First-principles data

r2SCAN with a full core hole run on a-InGaZnO4, O atom (neighbours Ga at 1.86 Å (which has 4 O), Zn at 1.93 Å (4 O), In at 2.11 Å (5 O)), defect-free quenched configuration #8, spectral broadening 1 eV, measured ZnO peak used as the energy calibration standard (remark: such values missed their lab check; a learned potential made the glass) finished: oxygen K-edge XAS onset (0.25 Mb cross-section threshold) = 531.56 eV, absorption-weighted mean photon energy ⟨E⟩ at the O K edge from 528 to 548 eV = 538.95 eV, energy position of peak 1 of 3 in the O K-edge X-ray absorption near-edge structure = 533.0 eV, energy position of oxygen K-edge XANES peak 2 of 3 = 536.2 eV, O K-edge XANES peak position (peak 3 of 3) = 545.7 eV